Simulation summary

## an As dangling bond (backed by two Ga and one Al) with added OH near the interface of Al2O3 on As-terminated GaAs(001), 1.0 Å into the GaAs from interface 2, the lower As-terminated (001) face of GaAs against Al2O3
hybrid DFT (HSE06) results
remark: one site in one model; the site was built around H, so may be tight; a lower structure may be missing; the passivant also bonds to other atoms; not checked against measurements
ΔE_pass vs. O₂ and H₂ molecules, Fermi level at the GaAs midgap (exothermic < 0): -2.57 eV
reaction energy for defect + H₂O → passivated defect + 1/2 H₂ (negative if exothermic), Fermi level at midgap of GaAs: 0.04 eV

## Ge dangling bond with three Ge back-bonds in the presence of added OH, near the SiO₂/Ge(001) interface, d_int = 1.0 Å (in Ge, from interface #2)
HISS results
remark: one site in one model; the site was built around H, so may be tight; a lower structure may be missing; its depth differs with its charge; not checked against measurements
ΔE of passivation with O₂ and H₂ molecular references at EF = E_midgap(Ge), negative = exothermic: -3.13 eV
passivation energy with H₂O, releasing 1/2 H₂ (negative if exothermic, Fermi level at Ge midgap): -0.38 eV